Calculated properties

Mo3Ti3CN2 in P31m, No. 157 | PET-OMat-S (machine-learned potential) | lowest zone-centre optic mode frequency (negative when imaginary): 170.9 1/cm
MnCo2Ni intermetallic in P4/mmm, No. 123 | PBEsol (remark: not the ground state; doubtful) | lowest zone-centre optic mode frequency (negative when imaginary): 176.7 1/cm
Na2PdNiH6 in P-3m1 | PBEsol | lowest zone-centre optic mode frequency (negative when imaginary): 76.73 1/cm
yttrium cobalt phosphide Y2Co5P2 in P4/mmm, No. 123 | PBEsol | lowest zone-centre optic mode frequency (negative when imaginary): 115.0 1/cm
NbAu3Zn2 intermetallic in P4/mmm, No. 123 | PET-OMat-S (machine-learned potential) | lowest zone-centre optic mode frequency (negative when imaginary): 42.31 1/cm
Cr2In2C in P63/mmc | PET-OMat-S (machine-learned potential) | lowest zone-centre optic mode frequency (negative when imaginary): 23.37 1/cm
Fe3CoNi4 in P4/mmm | EAM (force field) | lowest zone-centre optic mode frequency (negative when imaginary): 80.12 1/cm
Cs3TaSe4 in I-42m | MACE-MPA-0 (machine-learned potential) | lowest zone-centre optic mode frequency (negative when imaginary): -27.34 1/cm